First-principles data

amorphous InGaZnO4 of low density (4.75 g/cm³), Zn atom (neighbours O at 1.89, 1.96, 1.96 and 2.07 Å; nearest metal Ga at 2.99 Å; 5.54 Å from the defect) at an O vacancy holding one H (charge 0; as H on metal; the missing O was bonded to 2 In and 1 Zn; nearest metals Zn at 1.7 Å, In at 2.3 Å, In at 2.4 Å, Ga at 3.2 Å and Ga at 3.7 Å); r²SCAN (remark: not checked against measurements; a learned potential made the glass; the isotropic part lacks core polarization; this form is never the stable one in HSE06); isotropic ⁶⁷Zn hyperfine coupling 11.9 MHz; principal ⁶⁷Zn hyperfine value (smallest in size) 10.8 MHz; principal ⁶⁷Zn hyperfine value (middle in size) 11.2 MHz; principal ⁶⁷Zn hyperfine value (largest in size) 13.7 MHz